Calculated properties

We ran PBE0-D3(BJ)/SMD//B3LYP-D4 on the aqueous cleavage of the Si-Si bond of Si(SiH3)F2-SiH3 (a cluster model of silicon) by HF with acetic acid (3 further explicit waters, etchant at 1 mol/L, its parts already together, associative path) (remark: this method missed its lab check; the change with temperature is unreliable; rough, as its top isn't a saddle; B3LYP-D4 and ωB97M-V disagree, so the saddle may be misplaced) and found that its log10 of the Eyring rate per bond in s⁻¹ (80 °C, 1 mol/L of preassociated etchant) is -0.4. When the aqueous cleavage of the Si-N bond of Si(NHSiH3)2(OH)-NHSiH3 (a cluster model of silicon nitride) by H3PO4 (3 further explicit waters, etchant at 1 mol/L, associative path) is calculated with LC-ωPBE-D3(BJ)/SMD//B3LYP-D4 (remark: this method missed its lab check; the change with temperature is unreliable; the vibrations don't confirm a saddle; ωB97M-V's Si-N barriers are far below those from measured etch rates), the log10 of the Eyring rate per bond in s⁻¹ (80 °C, 1 mol/L of etchant) is 4.8 and the log10 of the Eyring rate per bond in s⁻¹ (160 °C, 1 mol/L of etchant) is 4.2. We ran ωB97M-V/C-PCM//B3LYP-D4 on Si nitride Si-N bond cleavage by OH⁻ (Si(NH2)2F-NHSiH3 cluster, aqueous phase) (associative pathway, 4 additional explicit waters, etchant concentration 1 mol/L) (remark: this method missed its lab check; the change with temperature is unreliable; ωB97M-V's Si-N barriers are far below those from measured etch rates) and found that its log10 of the Eyring rate per bond in s⁻¹ (80 °C, 1 mol/L of etchant) is 2.6. We ran PBE0-D3(BJ)/SMD//B3LYP-D4 on HF attack with Si–N bond breaking at the Si(OH)2-NH site of a Si(OH)2NH(SiH2NH)2 ring cluster representing silicon nitride in aqueous medium (associative pathway, 3 additional explicit waters, etchant concentration 1 mol/L) (remark: this method missed its lab check; the change with temperature is unreliable; ωB97M-V's Si-N barriers are far below those from measured etch rates) and found that its log10 of the Eyring rate per bond in s⁻¹ (80 °C, 1 mol/L of etchant) is 4.8. We ran LC-ωPBE-D3(BJ)/SMD//B3LYP-D4 on aqueous-phase oxidation of the Ge-H bond in the GeH2(GeH3)-H cluster model of Ge by the HO2⁻ anion (3 additional explicit water molecules, 1 M etchant, single-step oxidation) (remark: this method missed its lab check; the change with temperature is unreliable; B3LYP-D4 and ωB97M-V disagree, so the saddle may be misplaced; ωB97M-V's barriers for Ge and SiGe are far above those from measured etch rates) and found that its log10 of the Eyring rate per bond in s⁻¹ (80 °C, 1 mol/L of etchant) is -12.5. We ran r²SCAN-D4/SMD//B3LYP-D4 on hydrolytic cleavage of the germanium–silicon bond of the SiGe model compound GeH(SiH3)F-SiH3 by H2O in an aqueous medium (in neat water with 3 additional explicit waters, associative route) (remark: this method missed its lab check; the change with temperature is unreliable; ωB97M-V's barriers for Ge and SiGe are far above those from measured etch rates) and found that its log10 of the Eyring rate per bond in s⁻¹ (80 °C, in pure water) is -10.7 and its log10 of the Eyring rate per bond in s⁻¹ (160 °C, in pure water) is -7.8. We ran ωB97M-V/C-PCM//B3LYP-D4 on the aqueous cleavage of the In-P bond of InCl2(H2O)-PH2 (a cluster model of InP) by water (3 further explicit waters, in pure water, hydrolysis) (remark: this method missed its lab check; the change with temperature is unreliable; the metal has fewer neighbors than in many solids, so may react far more easily than its film; the metal may hold too few waters; ωB97M-V's barriers on metals are below measured ones) and found that its log10 of the Eyring rate per bond in s⁻¹ (80 °C, in pure water) is -0.4 and its log10 of the Eyring rate per bond in s⁻¹ (160 °C, in pure water) is 0.4. We ran PBE0-D3(BJ)/SMD//B3LYP-D4 on Si–N bond cleavage in Si(NH2)3-NHSi(CH3)3 (a cluster model of SiCN) by HF2⁻ in aqueous solution (associative pathway, 3 additional explicit waters, etchant concentration 1 mol/L) (remark: this method missed its lab check; the change with temperature is unreliable; probably overstates the barrier, as another protonated group would leave first; ωB97M-V's Si-N barriers are far below those from measured etch rates) and found that its log10 of the Eyring rate per bond in s⁻¹ (80 °C, 1 mol/L of etchant) is 6.2. We ran r²SCAN-D4/SMD//B3LYP-D4 on the cleavage of the SiH2-Si backbond by F⁻ in water on an edge of the H-capped Si10 cage model of Si(100) (3 additional explicit water molecules, 1 M etchant, direct pathway without adduct formation) (remark: this method missed its lab check; the change with temperature is unreliable) and found that its log10 of the Eyring rate per bond in s⁻¹ (80 °C, 1 mol/L of etchant) is -2.4. When the aqueous cleavage of the Ge-H bond of Ge(SiH3)(OH)2-H (a cluster model of SiGe) by HF (3 further explicit waters, etchant at 1 mol/L, direct path with no adduct) is calculated with ωB97M-V/C-PCM//B3LYP-D4 (remark: this method missed its lab check; the change with temperature is unreliable; a lower path may exist; ωB97M-V's barriers for Ge and SiGe are far above those from measured etch rates), the log10 of the Eyring rate per bond in s⁻¹ (80 °C, 1 mol/L of etchant) is -5.0. When the aqueous cleavage of the Al-O bond of Al(OH)2(H2O)-OSi(OH)3 (a cluster model of a silicate of Al) by water (helped by NH3) (3 additional explicit water molecules, 1 M etchant, hydrolysis) is calculated with r²SCAN-D4/SMD//B3LYP-D4 (remark: this method missed its lab check; the change with temperature is unreliable; the metal has fewer neighbors than in many solids, so may react far more easily than its film; the metal may hold too few waters; ωB97M-V's barriers on metals are below measured ones; forms with a further bridge, which can be much lower, were left out), the log10 of the Eyring rate per bond in s⁻¹ (80 °C, 1 mol/L of etchant) is 1.4. We ran PBE0-D3(BJ)/SMD//B3LYP-D4 on HF-mediated Ge–Si bond scission in the SiGe model cluster Ge(GeH3)(SiH3)(OH)-SiH3 in water (3 additional explicit water molecules, 1 M etchant, direct pathway without adduct formation) (remark: this method missed its lab check; the change with temperature is unreliable; ωB97M-V's barriers for Ge and SiGe are far above those from measured etch rates) and found that its log10 of the Eyring rate per bond in s⁻¹ (80 °C, 1 mol/L of etchant) is -11.2. We ran DLPNO-CCSD(T)/CBS//B3LYP-D4 plus ωB97M-V/SMD solvation on the water-induced splitting of the Si–N linkage of Si(OH)3-NH2 (a molecular model of silicon nitride) in aqueous media (1 further explicit water, in pure water, associative path) (remark: this method missed its lab check; the change with temperature is unreliable; ωB97M-V's Si-N barriers are far below those from measured etch rates) and found that its log10 of the Eyring rate per bond in s⁻¹ (80 °C, in pure water) is 0.2 and its log10 of the Eyring rate per bond in s⁻¹ (160 °C, in pure water) is 1.0. When the aqueous cleavage of the Ga-As bond of Ga(OH)2(H2O)-AsH2 (a cluster model of GaAs) by H3PO4 (2 further explicit waters, etchant at 1 mol/L, a path on which the metal first binds the new group) is calculated with r²SCAN-D4/SMD//B3LYP-D4 (remark: this method missed its lab check; the change with temperature is unreliable; the metal has fewer neighbors than in many solids, so may react far more easily than its film; the metal may hold too few waters; ωB97M-V's barriers on metals are below measured ones), the log10 of the Eyring rate per bond in s⁻¹ (80 °C, 1 mol/L of etchant) is 4.7 and the log10 of the Eyring rate per bond in s⁻¹ (160 °C, 1 mol/L of etchant) is 6.3. When the aqueous cleavage of the Si-O bond of Si(OSiH3)2(CH3)-OSiH3 (a cluster model of a low-k organosilicate) by acid hydrolysis with H3O⁺ (3 further explicit waters, etchant at 1 mol/L, associative path) is calculated with PBE0-D3(BJ)/SMD//B3LYP-D4 (remark: this method missed its lab check; the change with temperature is unreliable; probably too high, as the hydronium must stay beside the bond), the log10 of the Eyring rate per bond in s⁻¹ (80 °C, 1 mol/L of etchant) is -3.1 and the log10 of the Eyring rate per bond in s⁻¹ (160 °C, 1 mol/L of etchant) is -2.0. We ran ωB97M-V/C-PCM//B3LYP-D4 on the splitting of the silicon–hydrogen bond of Si(GeH3)2(SiH3)–H (a cluster mimicking SiGe) by the HF2⁻ anion in water (associative pathway, 3 additional explicit waters, etchant concentration 1 mol/L) (remark: this method missed its lab check; the change with temperature is unreliable) and found that its log10 of the Eyring rate per bond in s⁻¹ (80 °C, 1 mol/L of etchant) is -1.9. We ran ωB97M-V/C-PCM//B3LYP-D4 on the aqueous cleavage of the Si-F bond of Si(SiH3)3-F (a cluster model of silicon after a halogen's etch) by HO2⁻ (keeping its O-O bond) (associative pathway, 3 additional explicit waters, etchant concentration 1 mol/L) (remark: this method missed its lab check; the change with temperature is unreliable) and found that its log10 of the Eyring rate per bond in s⁻¹ (80 °C, 1 mol/L of etchant) is 5.8. When the aqueous oxidation of the Si-Si bond of Si(SiH3)(NH2)(OH)-SiH3 (a cluster model of silicon with nitrogen) by HO2⁻ (microsolvated by 3 additional H2O, c(etchant) = 1 mol/L, oxidation in multiple steps) is calculated with ωB97M-V/C-PCM//B3LYP-D4 (remark: this method missed its lab check; the change with temperature is unreliable), the log10 of the Eyring rate per bond in s⁻¹ (80 °C, 1 mol/L of etchant) is 8.6. When HCl-mediated Ge–Si bond scission in the SiGe model cluster Ge(SiH3)(OH)2-SiH3 in water (3 extra explicit H2O, [preassociated etchant] = 1 M, direct route, no adduct) is calculated with PBE0-D3(BJ)/SMD//B3LYP-D4 (remark: this method missed its lab check; the change with temperature is unreliable; ωB97M-V's barriers for Ge and SiGe are far above those from measured etch rates), the log10 of the Eyring rate per bond in s⁻¹ (80 °C, 1 mol/L of preassociated etchant) is -9.0. We ran LC-ωPBE-D3(BJ)/SMD//B3LYP-D4 on Si–Si bond scission by HF2⁻ in water for the silicon model cluster SiH(SiH3)(OH)–SiH3 (associative pathway, 3 additional explicit waters, etchant concentration 1 mol/L) (remark: this method missed its lab check; the change with temperature is unreliable) and found that its log10 of the Eyring rate per bond in s⁻¹ (80 °C, 1 mol/L of etchant) is -0.7. When the aqueous cleavage of the Sn-O bond of Sn(CH3)(OH)2-OSn(OH)2CH3 (a cluster model of a tin-oxo resist) by acid hydrolysis with H3O⁺ (3 additional explicit water molecules, 1 M etchant, hydrolysis) is calculated with ωB97M-V/C-PCM//B3LYP-D4 (remark: this method missed its lab check; the change with temperature is unreliable; rough, as its top isn't a saddle; the metal has fewer neighbors than in many solids, so may react far more easily than its film; the metal may hold too few waters; ωB97M-V's barriers on metals are below measured ones; forms with a further bridge, which can be much lower, were left out), the log10 of the Eyring rate per bond in s⁻¹ (80 °C, 1 mol/L of etchant) is 9.1 and the log10 of the Eyring rate per bond in s⁻¹ (160 °C, 1 mol/L of etchant) is 9.9. When Si–O bond cleavage in Si(OH)3-OSi(OH)3 (a cluster model of SiO2) by H2PO4⁻ in aqueous solution (associative pathway, 3 additional explicit waters, etchant concentration 1 mol/L) is calculated with ωB97M-V/C-PCM//B3LYP-D4 (remark: this method missed its lab check; the change with temperature is unreliable), the log10 of the Eyring rate per bond in s⁻¹ (80 °C, 1 mol/L of etchant) is 2.6 and the log10 of the Eyring rate per bond in s⁻¹ (160 °C, 1 mol/L of etchant) is 3.6. When the aqueous cleavage of the Ga-As bond of Ga(OH)2(H2O)-AsH2 (a cluster model of GaAs) by water (no further explicit waters, etchant at 1 mol/L, hydrolysis) is calculated with PBE0-D3(BJ)/SMD//B3LYP-D4 (remark: this method missed its lab check; the change with temperature is unreliable; the metal has fewer neighbors than in many solids, so may react far more easily than its film; the metal may hold too few waters; ωB97M-V's barriers on metals are below measured ones), the log10 of the Eyring rate per bond in s⁻¹ (80 °C, in pure water) is -0.1 and the log10 of the Eyring rate per bond in s⁻¹ (160 °C, in pure water) is 1.3. We ran r²SCAN-D4/SMD//B3LYP-D4 on Si–Ge bond cleavage in SiH2(GeH3)-GeH3 (a cluster model of SiGe) by HF2⁻ in aqueous solution (associative pathway, 3 additional explicit waters, etchant concentration 1 mol/L) (remark: this method missed its lab check; the change with temperature is unreliable; rough, as its top isn't a saddle; ωB97M-V's barriers for Ge and SiGe are far above those from measured etch rates) and found that its log10 of the Eyring rate per bond in s⁻¹ (80 °C, 1 mol/L of etchant) is -0.1. We ran ωB97M-V/C-PCM//B3LYP-D4 on the aqueous cleavage of the Si-C bond of Si(OH)3-CH2NH2 (a cluster model of a low-k film, as made or after a plasma) by HF2⁻ (associative pathway, 3 additional explicit waters, etchant concentration 1 mol/L) (remark: this method missed its lab check; the change with temperature is unreliable; B3LYP-D4 and ωB97M-V disagree, so the saddle may be misplaced) and found that its log10 of the Eyring rate per bond in s⁻¹ (80 °C, 1 mol/L of etchant) is -1.8. When the aqueous cleavage of the Si-O bond of Si(CH2SiH3)(OH)2-OSiH3 (a cluster model of a low-k film or a silane's monolayer) by HF (associative pathway, 3 additional explicit waters, etchant concentration 1 mol/L) is calculated with LC-ωPBE-D3(BJ)/SMD//B3LYP-D4 (remark: this method missed its lab check; the change with temperature is unreliable), the log10 of the Eyring rate per bond in s⁻¹ (80 °C, 1 mol/L of etchant) is 1.5. When NH3-mediated Si–O bond scission in the SiO2 model cluster Si(OH)2F-OSiH3 in water (associative pathway, 3 additional explicit waters, etchant concentration 1 mol/L) is calculated with r²SCAN-D4/SMD//B3LYP-D4 (remark: this method missed its lab check; the change with temperature is unreliable), the log10 of the Eyring rate per bond in s⁻¹ (80 °C, 1 mol/L of etchant) is -1.3. We ran LC-ωPBE-D3(BJ)/SMD//B3LYP-D4 on the aqueous cleavage of the Si-O bond of Si(OH)2-O in the ring Si(OH)2O(Si(OH)2O) (a cluster model of strained SiO2) by H3PO4 (associative pathway, 3 additional explicit waters, etchant concentration 1 mol/L) (remark: this method missed its lab check; the change with temperature is unreliable) and found that its log10 of the Eyring rate per bond in s⁻¹ (80 °C, 1 mol/L of etchant) is 8.4 and its log10 of the Eyring rate per bond in s⁻¹ (160 °C, 1 mol/L of etchant) is 7.4. When Hf-N scission by OH⁻ at an oxidized Hf nitride surface (aqueous, cluster model Hf(OH)3-NHHf(OH)3) (3 additional explicit water molecules, 1 M etchant, hydrolysis) is calculated with ωB97M-V/C-PCM//B3LYP-D4 (remark: this method missed its lab check; the change with temperature is unreliable; the metal has fewer neighbors than in many solids, so may react far more easily than its film; the metal may hold too few waters; ωB97M-V's barriers on metals are below measured ones; forms with a further bridge, which can be much lower, were left out), the log10 of the Eyring rate per bond in s⁻¹ (80 °C, 1 mol/L of etchant) is 6.1. We ran PBE0-D3(BJ)/SMD//B3LYP-D4 on the aqueous cleavage of the Si-N bond of Si(NH2)2F-NHSiH3 (a cluster model of silicon nitride) by HF with H3PO4 (3 further explicit waters, etchant at 1 mol/L, its parts already together, associative path) (remark: this method missed its lab check; the change with temperature is unreliable; probably overstates the barrier, as another protonated group would leave first; ωB97M-V's Si-N barriers are far below those from measured etch rates) and found that its log10 of the Eyring rate per bond in s⁻¹ (80 °C, 1 mol/L of preassociated etchant) is 7.1 and its log10 of the Eyring rate per bond in s⁻¹ (160 °C, 1 mol/L of preassociated etchant) is 8.3. We ran ωB97M-V/C-PCM//B3LYP-D4 on the aqueous cleavage of the Si-O bond of Si(OSiH3)2(CH3)-OSiH3 (a cluster model of a low-k organosilicate) by water (helped by NH4⁺) (3 further explicit waters, etchant at 1 mol/L, associative path) (remark: this method missed its lab check; the change with temperature is unreliable) and found that its log10 of the Eyring rate per bond in s⁻¹ (80 °C, 1 mol/L of etchant) is -8.5. We ran LC-ωPBE-D3(BJ)/SMD//B3LYP-D4 on the aqueous cleavage of the Zn-O bond of Zn(OH)(H2O)2-OZn(OH)(H2O)2 (a cluster model of an oxide of In, Ga, Zn or Sn, such as IGZO or ITO) by Cl⁻ (3 extra explicit H2O, [etchant] = 1 M, incoming ligand coordinates to the metal first) (remark: this method missed its lab check; the change with temperature is unreliable; the metal has fewer neighbors than in many solids, so may react far more easily than its film; the metal may hold too few waters; ωB97M-V's barriers on metals are below measured ones; forms with a further bridge, which can be much lower, were left out) and found that its log10 of the Eyring rate per bond in s⁻¹ (80 °C, 1 mol/L of etchant) is 6.4.